cubic InCu4Sb in F-43m, #216 | PET-MAD-S 1.6 (machine-learned potential) | atomic volume 15.2 Å3/atom
orthorhombic AgSeSTaO7 in Ama2, #40 | r²SCAN+D3(BJ) | atomic volume 13.7 Å3/atom
tetragonal AuNaKAsO4 in I-4, #82 | DFT (PBEsol) | atomic volume 15.1 Å3/atom
tetragonal AlRh2Sc3 in P4/mmm, #123 | PET-OMAD-S (machine-learned potential) | atomic volume 17.0 Å3/atom